Computed values

monoclinic Pb6Se5Te [#12] | DFT (PBEsol) | compression modulus 52 GPa
orthorhombic Ti2Ta2Zn (001) surface [#69], film thickness 11.0 Å | DFT (PBEsol) | surface energy per unit area 2.40 J m⁻²
KTi2F7 [Cmmm], neutral Ti interstitial, 30-atom cell | DFT-LDA | D(E) averaged from about 0.4 eV below to about 0.4 eV above EF 0.456 states/eV per atom | degree of spin polarisation around EF 80.40 % | cell spin magnetic moment 8 μ_B | maximum atom-resolved spin moment 1.160 μ_B
tetragonal LaLuCu2O2Se2 [#99], substitutional chlorine impurity at the oxygen site, 1-in-8 replacement | hybrid DFT (HSE06) (remark: doubtful: it includes the strain energy of another functional's geometry) | substitution energy E_sub 5.25 eV
cubic TaCo2In [#225] | DFT (r2SCAN) | D(E) averaged from about 0.2 eV below to about 0.2 eV above EF 0.210 states/eV per atom | average Fermi velocity 4.893 10⁵ m/s | degree of spin polarisation around EF 90.85 % | maximum atom-resolved spin moment 1.191 μ_B
tetragonal Ti2WNi (110) surface [#123], film thickness 8.8 Å | DFT (PBEsol) | D(E) averaged from about 0.2 eV below to about 0.2 eV above EF 1.241 states/eV per atom
orthorhombic Hf3Ga3AlTl5 [#22] | DFT-LDA | D(E) averaged from about 0.4 eV below to about 0.4 eV above EF 0.345 states/eV per atom
triclinic Cu2CdGeS2Te2 [#1] | DFT (r2SCAN) | lattice parameter a 5.834 Å | cell length b 5.840 Å | c-axis lattice parameter 6.897 Å | ρ 5.482 g/cm^3 | average nearest-neighbor distance ⟨dNN⟩ 2.402 Å | average nearest-neighbor distance around Cd (CN = 4) 2.700 Å
Cs3AuO [P63/mmc], (10-10) surface, 6.7 Å film | vdW-DF3-opt1 | electron affinity (EA) 1.80 eV
rhombohedral KScSeTe (11-20) surface [#160], film thickness 8.2 Å | AM05 | E_vac − E_VBM 4.23 eV
tetragonal CaMg6VO8 [#123], neutral oxygen vacancy (next to 1 Ca and 5 Mg), 32 atoms/cell | DFT (PBEsol) (remark: doubtful: the moment doesn't fit the electron count, so bands are partly filled on this k-mesh) | calculated maximum bandgap in the neighbourhood of the Fermi energy 1.757 eV | calculated energy gap between occupied and unoccupied states 0.000 eV
tetragonal GaSi2P [#122] | PET-OMat-S+D3(BJ) (machine-learned potential) | single-crystal elastic constant C44 68.16 GPa | Voigt-Reuss-Hill Poisson ratio ν_VRH 0.235 | HV (empirical estimate) 8.234 GPa | polycrystalline P-wave velocity 6.904 km s⁻¹ | polycrystalline shear wave velocity 4.064 km s⁻¹ | Debye temperature derived from elastic moduli 496.3 K